Calculated properties

MnNi4In (F-43m) was studied in r2SCAN meta-GGA, where its free-carrier plasma energy without interband screening equals 5.38 eV, its lowest bulk plasmon energy equals 12.29 eV, its LSPR quality factor −ε′/ε″ (λ = 633 nm) equals 0.40, its solar absorptance at zero transmittance equals 34 %, its light transmittance τ_v of a 10 nm layer equals 26 % and its interband ε_2 averaged over 800–2500 nm equals 38.
MoFe2GaN (P4/mmm) was studied in r2SCAN meta-GGA, where its free-carrier plasma energy without interband screening equals 3.43 eV, its minimum Drude plasma frequency over polarization directions equals 2.99 eV, its lowest bulk plasmon energy equals 20.85 eV, its solar absorptance at zero transmittance equals 45 %, its light transmittance τ_v of a 10 nm layer equals 21 % and its hyperbolic spectral bandwidth Δ(ħω) equals 0.00 eV.